First-principles data

Task: estimate the PBEsol on r2SCAN geometries result for Cd interstitial in a-SiO2 (ensemble mean over amorphous models, lowest-energy site in each) (remark: not checked against measurements; a learned potential made the glass).
Answer: transition level above valence band (+2/+1) 1.61 eV and transition level above valence band (+1/0) 2.03 eV

Q: What does PBE0-D3(BJ)//ωB97X-D3(BJ) give for the gas-phase dissociation InCl2(dmae) → InCl(dmae) + Cl (dmae: 2-dimethylaminoethoxo) (remark: not checked against measurements)?
A: The bond dissociation energy at 0 K is 3.98 eV.

Task: estimate the transition-state theory on HSE06-D3(BJ)//r2SCAN+rVV10 result for tetrakis(dimethylamido)hafnium adsorbed on a full inhibitor layer of 3-hexyne (bound by hexyne + H* → C6H11*; 2.5 per nm²), less one molecule per cell, on amorphous HfO2 film surface with an areal OH density of 6.7/nm² (1.19 nm² of surface per supercell) (remark: not checked against measurements; one patch of a glass that a learned potential made; with estimated vibrations).
Answer: Arrhenius activation energy of molecular desorption (250 °C) 1.05 eV, log10 of the rate constant of molecular desorption in s⁻¹ (150 °C) 6.6, log10 of the rate constant of molecular desorption in s⁻¹ (250 °C) 9.0 and log10 of the rate constant of molecular desorption in s⁻¹ (350 °C) 10.6

Task: estimate the binary-encounter-Bethe (BEB) theory on Hartree-Fock orbitals with an ωB97M-V threshold result for gaseous GeEt2 (name: diethylgermanium) (remark: not checked against measurements).
Answer: total electron-impact ionization cross section at 50 eV 14.8 Å², total electron-impact ionization cross section at 70 eV 15.2 Å², total electron-impact ionization cross section at 100 eV 14.5 Å², total electron-impact ionization cross section at 200 eV 11.1 Å², total electron-impact ionization cross section at 500 eV 6.36 Å² and total electron-impact ionization cross section at 1000 eV 3.81 Å²

Task: estimate the ωB97X-D3(BJ) result for gaseous GeMe3(OtBu) (name: (tert-butoxy)trimethylgermane).
Answer: Hirshfeld charge on the Ge atom 0.46 e, Hirshfeld charge on each methyl ligand -0.09 e and Hirshfeld charge on the tert-butoxo ligand -0.20 e

Task: estimate the one-shot HSE06 on r2SCAN+rVV10 orbitals and geometries result for a freestanding (011)-oriented Hf0.5Zr0.5O2 thin film 8 cation layers thick, cut from the ferroelectric orthorhombic Pca2_1 phase (polar axis along c, alternating Hf and Zr planes, 3 HCl adsorbed per 37 Å² surface cell on each side) (remark: not checked against measurements; includes the effect of the field from its faces' net charge; it may have no barrier to the lower form; rough, as the bare film leaves this phase; only metastable).
Answer: energy change from the bare film (per HCl taken up, negative if favorable) -0.861 eV

Q: What does HSE06 on r2SCAN geometries give for an O atom (bonded to 2 In and 1 Zn; 3.86 Å from the defect) at interstitial H (charge -1; as a hydroxyl; nearest metals In at 2.5 Å, In at 2.8 Å, In at 2.8 Å, In at 3.1 Å and In at 3.4 Å) in amorphous In-Zn oxide (In:Zn = 2:1) (remark: such values missed their lab check; a learned potential made the glass; metals trap two of the electrons, and in HSE06 such forms are almost never as stable as charge +1; includes a lasting rearrangement of the glass)?
A: The quadrupole coupling C_Q of ¹⁷O is 5.34 MHz.

Q: What does DFT (PBEsol) give for randomly placed interstitial C atoms in NiSi (space group Pnma) (6.2 per 100 lattice sites, begun on the site that a DFT search chose) (remark: the interstitials may not be on their most stable site; a cell changed shape, which a film might not allow; not fully relaxed)?
A: The root-mean-square displacement of the atoms from their lattice sites is 0.20 Å, the largest principal strain against the perfect crystal at equal volume (in any cell, uncertain by up to 2 points) is 4.1 %, the mean number of Si neighbors of an interstitial is 2.8 and the mean number of Ni neighbors of an interstitial is 3.

Task: estimate the rev-vdW-DF2 result for the reaction Rh(Me-amd)(CO)2(g) + 9/4 O2(g) → Rh(s) + 2 CO2(g) + 2 HCN(g) + 2 CO(g) + 3 H2(g) + 1/2 H2O(g) (Me-amd: N,N'-dimethylacetamidinate) (remark: this method missed its lab check, putting depositions too far uphill).
Answer: electronic reaction energy -4.18 eV, reaction free energy with each gas at 1 bar (200 °C) -8.92 eV, reaction free energy with each gas at 1 bar (300 °C) -9.74 eV and reaction free energy with each gas at 1 bar (400 °C) -10.57 eV

Q: What does r2SCAN-D4//ωB97X-D3(BJ) give for the gas-phase ion-pair formation e⁻ + InCl2(dmp) → InCl(dmp)⁺ + Cl⁻ + e⁻ (dmp: 3-dimethylaminopropyl) (remark: not checked against measurements)?
A: The thermochemical threshold energy at 0 K is 6.50 eV.

Q: What does ωB97X-D3(BJ) give for gaseous MoO(NH2)2⁺ (doublet, cation of: diamidooxomolybdenum)?
A: The zero-point energy is 1.503 eV, the lowest harmonic wavenumber is 70 cm-1 and the highest harmonic wavenumber is 3594 cm-1.

Q: What does HSE06 on r2SCAN geometries give for an O atom (bonded to 1 In, 1 Ga and 1 Zn; 3.65 Å from the defect) at an O vacancy holding one H (charge +1; as H on metal; the missing O was bonded to 2 Ga and 2 Zn; nearest metals Zn at 1.7 Å, Ga at 1.7 Å, Ga at 2.3 Å, Zn at 2.6 Å and Zn at 3.6 Å) in amorphous form of InGaZnO4 (remark: such values missed their lab check; a learned potential made the glass)?
A: The quadrupole coupling C_Q of ¹⁷O is 5.10 MHz.

Task: estimate the PBE0-D3(BJ)//ωB97X-D3(BJ) result for the reactant complex of the gas-phase reaction MoO2Br2 + SiF(OH)(OSiH3)2 → MoO(OSiF(OSiH3)2)(OH)Br2 (singlet; second reactant: a molecular model of a silanol beside a fluoride; surface modeled: silica) (remark: not checked against measurements).
Answer: enthalpy at 298 K relative to the separated reactants -34.1 kJ/mol

Task: estimate the r2SCAN-D4//PBE0-D3(BJ) result for the gas-phase reaction Ge(tBu)Cl3 → GeHCl3 + Me2C=CH2 (remark: not checked against measurements).
Answer: activation enthalpy at 298 K (one step) 341.8 kJ/mol

Task: estimate the r2SCAN meta-GGA result for an In atom (bonded to 5 O and 1 H; to 6 O without the defect; 2.27 Å from the defect) at an O vacancy holding one H (charge +1; as H on metal; the missing O was bonded to 3 In and 1 Ga; nearest metals Ga at 2.1 Å, In at 2.2 Å, In at 2.3 Å, In at 2.6 Å and Zn at 3.6 Å) in amorphous In-Ga-Zn oxide (In:Ga:Zn = 3:2:1) (remark: not checked against measurements; a learned potential made the glass; without the cell's charged background, about 0.2 eV higher per unit of positive charge; with the core hole its sign may differ).
Answer: initial-state In 1s binding-energy shift (relative to its element's mean in the defect-free film) -0.23 eV and initial-state In 1s binding-energy shift (relative to the same atom without the defect) 0.38 eV

Q: What does r2SCAN+rVV10 give for Cl at the Ir(111)/bilayer graphene coincidence interface (most stable site, one solute atom per 0.83 nm², matched at 13:16 surface cells, rotated by 13.9°, graphene strained by -0.5% and -0.5%) (remark: an idealized interface, with no sites tried inside the graphene)?
A: The shortest Cl-Ir distance from the solute is 2.28 Å, the shortest Cl-C distance from the solute is 2.64 Å, the Bader charge of the Cl solute is -0.35 e, the Hirshfeld magnetic moment of the Cl solute is 0.00 μB and the Voronoi volume of the Cl solute is 16.6 Å³.

Q: What does PBEsol on HSE06 geometries give for a Zr monovacancy (V(Zr)) in zircon-type ZrSiO4 (charge +1, spin 1/2, about C1 symmetry, nucleus: Zr with 8 O at 2.00 to 2.38 Å, 2.38 Å from the atom with the most spin) (remark: the state is in doubt)?
A: The net spin on the atom (in its Voronoi cell) is -0.009 electrons.

Task: estimate the transition-state theory on RPBE result for an isolated Ru adatom on Co(0001) under 1.5% biaxial compressive strain (remark: not checked against measurements; only a scale, as the barrier is under 3 kT).
Answer: rate per path of hopping in the easiest direction (250 °C) 1.7e+11 s⁻¹ and rate per path of hopping in the easiest direction (400 °C) 2.9e+11 s⁻¹

Q: What does r2SCAN meta-GGA give for a Zn atom (bonded to 4 O; 3.64 Å from the defect) at an O vacancy holding one H (charge +1; as H on metal; the missing O was bonded to 3 In and 1 Zn; nearest metals Zn at 1.8 Å, In at 2.1 Å, In at 2.5 Å, In at 2.6 Å and Zn at 3.6 Å) in a-In–Ga–Zn–O with cation ratio In:Ga:Zn = 3:1:2 (remark: such values missed their lab check; a learned potential made the glass)?
A: The quadrupole coupling C_Q of ⁶⁷Zn is -30.3 MHz and the field-gradient asymmetry η is 0.65.

Task: estimate the TASK result for a regular C-C bond with added 2 F near the interface of SiO2 on the polar faces of 4H-SiC (model 4) (1.1 Å deep in 4H-SiC, interface 1, Si-face (0001) 4H-SiC/SiO2) (remark: one site in one model; shallow levels aren't counted; the passivant doesn't stay bonded at the defect; the defect moves or rebonds away from this site).
Answer: stable charge with the Fermi level at the VBM of 4H-SiC 1 e and stable charge with the Fermi level at the CBM of 4H-SiC -2 e

Q: What does r2SCAN+rVV10 give for the reaction SiH4(g) → SiH3* + H* (dissociative adsorption) at the two atoms of one dimer (bare Ge and bare Ge) on 2×1-reconstructed clean Ge(001) (slab model with a 2.56 nm² lateral cell)?
A: The Si-Ge distance at the transition state (a bond that the reaction forms) is 2.72 Å, the H-Ge distance at the transition state (a bond that the reaction forms) is 1.69 Å, the Si-H distance at the transition state (a bond that the reaction breaks) is 1.76 Å and the lower bound on the transition state's imaginary frequency is 267 cm-1.

Q: What does r2SCAN meta-GGA give for layered hexagonal Al0.67Sc0.33N (layers constrained to be planar) co-doped with 2.08% Ti on the cation sublattice and 2.08% C on the anion sublattice (0 GPa, Al31Sc16TiCN47 quasirandom supercell, single configuration) (remark: not checked against measurements)?
A: The energy relative to the wurtzite phase is 81.2 meV per formula unit.

Q: What does PBEsol + Boltzmann transport with a constant mean free path give for HfVSi (space group P4/nmm) (r2SCAN structure) (remark: not checked against measurements)?
A: The transverse orbital magnetoresistance Δρ/ρ (averaged over three axes, with field times mean free path at 100 T nm) is 1.3 %, the transverse orbital magnetoresistance Δρ/ρ (averaged over three axes, with field times mean free path at 1000 T nm) is 30 %, the longitudinal orbital magnetoresistance Δρ/ρ (averaged over three axes, with field times mean free path at 100 T nm) is 0.35 % and the longitudinal orbital magnetoresistance Δρ/ρ (averaged over three axes, with field times mean free path at 1000 T nm) is 6.9 %.

Q: What does HSE06 hybrid DFT give for Rh2LiSi2 (space group P4/mbm) (crystal structure from r2SCAN)?
A: The mean Fermi velocity is 8.26 ×10⁵ m/s.